Simulation summary

| Crystal | System | Method | Remark | Work function [eV] | Change in work function from the unmodified surface [eV] |
|---|---|---|---|---|---|
| Br adsorbed on clean Ru(101̄0), coverage 8.7 nm⁻² | in-plane supercell area: 0.92 nm2 | r2SCAN+rVV10 | r2SCAN+rVV10's magnetism here may be an artefact; this method missed its lab check on level shifts | 4.54 | -0.32 |